the study of doping limits (r2SCAN+rVV10, against HSE06's band edges) run on rhombohedral Al2SrTe2SeS in R3m, No. 160 finished: p-type dopability limit above the valence band edge = 0.88 eV